Calculated properties

1. hexagonal GaGdMg (space group P-62m, no. 189), substitutional Si on the Ga site (next to 6 Gd and 3 Mg), dopant: Si, 11.1%: GGA-PBEsol lattice constant a 7.244 Å, c 4.398 Å, mean dopant-site bond length (CN = 9) 2.979 Å, relative change in volume per atom -0.635 %
2. orthorhombic MnCrB2 (space group Amm2, no. 38), neutral vacant Cr site, relative to the pure elements, supercell of 24 atoms: PET-OMat-S (machine-learned potential) defect formation enthalpy ΔHf 2.6 eV
3. 3R-TaS2: PBE+D3(BJ) ΔEf -1.2 eV/atom; vs observed: TaS2 (phase not stated): formation enthalpy = -354 kJ/mol (298.15 K)
4. orthorhombic InCl (space group Cmcm, no. 63): rSCAN (remark: doubtful: it includes the strain energy of another functional's geometry) ΔEf -1.0 eV/atom; vs observed: InCl (II): formation enthalpy = -44.5 kcal/mol (298 K)
5. PtPdSi2 (space group Pmn21), (010) surface, 5.6 Å film: r²SCAN E_vac − EF 5.1 eV
6. Li3ZnSn (space group R3m): GGA-PBEsol density of states within about 0.2 eV of the Fermi energy 0.201 states/eV per atom
7. tetragonal Ta2BiGe2Sb (space group P4mm, no. 99): GGA-PBE density of states within about 0.4 eV of the Fermi energy 0.300 states/eV per atom
8. monoclinic SnZnAsP (space group Cc, no. 9): r²SCAN directionally averaged hole effective mass (harmonic mean) 0.147 m₀, highest Γ-point phonon frequency of the simulation cell 334.2 cm^-1, ΔH_mix relative to ZnSnAs2 (I-42d) and ZnSnP2 (I-42d) 2.403 meV/atom
9. trigonal Zn2CdTe3 (space group P3m1, no. 156), (11-20) facet, slab thickness = 6.7 Å: GGA-PBE VBM depth below vacuum 5.3 eV
10. rutile MgF2 (space group P42/mnm), (100) surface, 4.6 Å film: GGA-PBEsol VBM depth below vacuum 9.4 eV
11. tetragonal Zn2TeSe (space group P-4m2, no. 115): GGA-PBEsol mean atomic volume 26 Å^3/atom
12. Cd2AsP3 (space group C2), neutral Cd interstitial, 24-atom cell, from the pure elements: r²SCAN defect formation enthalpy ΔHf 1.5 eV
13. GeHfO4 (space group P63mc): r²SCAN calculated E_gap 5.2 eV
14. trigonal ZnCd3Se2Te2 (space group P3m1, no. 156), (11-20) facet, slab thickness = 11.1 Å: PBE0@PBE calculated minimum direct band gap 2.584 eV
15. cubic Si5Ge3 (space group P-43m, no. 215), substitutional N on the Si site (next to 3 Ge and 1 Si), 1 out of 20: GFN1-xTB (tight binding) calculated E_LUMO − E_HOMO 0.000 eV
16. InTe (space group P63/mmc): PBE+D3(BJ) (remark: doubtful: the gap is so narrow that the bands may be inverted) me* 0.25 m₀; vs observed: InTe (tetragonal, I4/mcm): electron mass = 0.09 m_e